DFT-r2SCAN predicts that Fe5Ga3Ge2(113) surface [Cmcm, no. 63] has an E_surf of 1.5 J/m^2.
DFT-r2SCAN gives Pt3ZnB [R-3m, no. 166] a G of 67 GPa and a modulus of elasticity in tension of 178 GPa.
DFT-r2SCAN predicts that YInTe3 [R3m, no. 160] has a net spin moment of 0.0 Bohr magnetons per atom.
r2SCAN+rVV10 gives Li3Sb(111) surface [Fm-3m, no. 225] (remark: may be polar) an E_surf of 0.8 J/m^2.
DFT-r2SCAN predicts that the (110) surface of BaPdGe [P213] (remark: on (110), nearest to Pd) has a H2 dissociation barrier starting from the gas-phase molecule at the r2SCAN level of 0.06 eV.
DFT-r2SCAN predicts that Ce2Zn [C2/c, no. 15] has a net spin moment of 0.5 Bohr magnetons per atom.
DFT-r2SCAN gives Cu4SbP10 [R3m] a calculated VBM–CBM gap of 0.0 eV.
RPBE gives the (110) surface of α-MoSi2 [I4/mmm] (remark: on (110), next to Mo and Si, at a higher saddle than the lowest, with the bond at 1.94 Å) a N2 dissociation TS energy (RPBE) of 1.08 eV.
DFT-r2SCAN gives Sc2Te3 [Fddd, no. 70] a ΔEf of -1.4 eV/atom.
DFT-r2SCAN predicts that Li2CuAl [F-43m, no. 216] has a bulk modulus of 58 GPa.
DFT-r2SCAN predicts that Ag2CdZn [P4/mmm, no. 123] has a G of 30 GPa and a modulus of elasticity in tension of 82 GPa.
DFT-r2SCAN gives SiTeS [P21/c, no. 14] a ΔEf of -0.4 eV/atom.
DFT-r2SCAN predicts that ScWSi(21-30) surface [P-62m, no. 189] has an E_surf of 2.2 J/m^2.
DFT-r2SCAN gives LiAg2PS4 [I-42m, no. 121] a G of 14 GPa and a modulus of elasticity in tension of 38 GPa.
DFT-r2SCAN predicts that Cu2ZnSiTe2S2(001) surface [Fmm2, no. 42] has an E_surf of 0.5 J/m^2.
DFT-r2SCAN predicts that HfNbNi6 [P-6m2, no. 187] has an average volume per atom of 12 Å³ per atom.
DFT-r2SCAN predicts that CuMgO2 [Cmme, no. 67] has a ΔEf of -1.8 eV/atom.
DD-r2SCANH with spin-orbit coupling predicts that NaCu2NbS4 [Ama2] has a minimum direct energy gap less the fundamental gap with the dielectric-dependent hybrid DD-r²SCANH of 0.02 eV.
DFT-r2SCAN gives TaNb7(100) surface [I4/mmm, no. 139] an E_surf of 2.3 J/m^2.
DFT-r2SCAN gives TiTa5C3(10-1) surface [C2/m, no. 12] an electron work function of 3.7 eV.
G0W0@r2SCAN predicts that Ca5Ga6O14 [Cmc21, no. 36] (start: r²SCAN) has a minimum direct G0W0 band gap (r2SCAN starting point) of 5.82 eV and a G₀W₀/r²SCAN gap difference Eg(direct) − Eg(fundamental) of 0.00 eV.
DFT-r2SCAN gives Cu [Fm-3m, no. 225] an elongation of the Wulff shape of 1, a flatness of the equilibrium crystal habit of 1, a relative area of the most exposed facet family in the Wulff construction of 52 %, a mean specific surface energy of the Wulff polyhedron of 1.686 J/m^2, a formation energy of a 5 nm nanoparticle of 0.152 eV/atom and a degree of sphericity of the equilibrium crystal habit of 0.95. Experimentally, Cu (Fm-3m) has a mean surface energy of 1.65 J/m².
DFT (LDA) predicts that YTa3N6 [Pnma, no. 62] has a bulk modulus of 223 GPa.
r2SCANh predicts that Mg24Zn4Ni3SnO32 [I4/mmm, no. 139] has a calculated VBM–CBM gap of 1.6 eV.